Q: What does HSE give for CuGaSeTe (I212121)?
A: The a is 5.845 Å, the b is 5.893 Å, the unit-cell edge length c is 11.55 Å, the ρ is 5.675 g cm⁻³, the average distance from each atom to its closest neighbor is 2.494 Å and the avg. distance from Te to its 4 NNs is 2.593 Å.

Task: estimate the r²SCAN-L result for Rb2AlGaSiGe (Cm) (remark: doubtful: it includes the strain energy of another functional's geometry).
Answer: mixing enthalpy with respect to P6̄m2 Rb₂Ga₂SiGe and P6̄m2 Rb₂Al₂SiGe 1.617 meV atom⁻¹